{"formula": "Ba2SrTi3O9", "sg": "P-3m1, No. 164", "case": "uniaxial [11-20] strain of -3%", "xc": "DFT-PBE", "cell volume per atom [A^3/atom]": 12.6}
{"formula": "Sn4SiGe3", "sg": "P3m1", "case": "+1.5% biaxial strain in the (0001) plane", "xc": "GFN1-xTB (tight binding)", "cell volume per atom [A^3/atom]": 28.6}
{"formula": "TaSiC2", "sg": "P3m1, No. 156", "case": "uniaxial [0001] strain of -3.6%", "xc": "DFT-PBEsol", "DOS near E_F (about ±0.2 eV) [states/eV per atom]": 0.226, "E_strained − E_unstrained [meV per atom]": 16.43, "uniaxial stress (tension positive) [GPa]": -11.68}
{"formula": "MgCl2", "case": "two-dimensional structure", "xc": "DFT-r2SCAN", "formation energy from the elements [eV atom⁻¹]": -2.14}
{"formula": "YScLa2O6", "sg": "P21/c", "xc": "DFT-PBEsol", "cell volume per atom [A^3/atom]": 14.0}
{"formula": "GeSb2S2Te2", "sg": "Cm, No. 8", "xc": "DFT-PBEsol", "cell volume per atom [A^3/atom]": 28.0}
{"formula": "LaNbN2Br2", "sg": "Pmm2, No. 25", "xc": "rVV10", "remark": "doubtful: it includes the strain energy of another functional's geometry", "formation energy from the elements [eV atom⁻¹]": -1.41}
{"formula": "Pb3ZrTi2O9", "sg": "P4mm", "case": "+2% biaxial strain in the (001) plane", "xc": "DFT-PBEsol", "hole effective mass (harmonic mean over directions) [m_0]": 0.531, "E_strained − E_unstrained [meV per atom]": 5.869, "average of the two in-plane principal stresses (tension taken as positive) [GPa]": 3.841}